{"compound": "TlBaCu₄Se₄", "space_group": "Cmmm, #65", "system": "(021) face", "method": "r²SCAN", "workfunction [eV]": 4.6}
{"compound": "Ar₂CrF₁₀", "space_group": "R3̄m, #166", "method": "HSE06", "computed min. direct gap [eV]": 2.83}
{"compound": "In2Se3", "space_group": "P21", "method": "r2SCAN+rVV10", "computed bandgap [eV]": 0.8, "experiment": "In2Se3 (phase not stated): band gap 1.3 eV (indirect, bulk)"}
{"compound": "Zn₈TeSe₇", "space_group": "F4̄3m, #216", "method": "r²SCAN", "G [GPa]": 29, "Young's modulus E [GPa]": 76}
{"compound": "HgZn₃Se₂S₂", "space_group": "Fmm2, #42", "method": "HSE06", "computed min. direct gap [eV]": 1.80, "mass per unit volume [g cm⁻³]": 5.61, "decomposition energy ΔEd (compound minus competing phases) [meV per atom]": 38}
{"compound": "Zn₂Be₃Si₅N₁₀", "space_group": "Pc, #7", "method": "MPB, on r2SCAN with the gap of HSE06", "minimum wavelength for anomalous GVD in a waveguide [nm]": 494}
{"compound": "ScAl2C2", "space_group": "P-3m1", "method": "PBEsol", "magnetization M [Bohr magnetons per atom]": 0.0}
{"compound": "Pd₃Sb₂Te₂", "space_group": "R3̄m, #166", "method": "rev-vdW-DF2", "mean atomic volume [A^3/atom]": 23}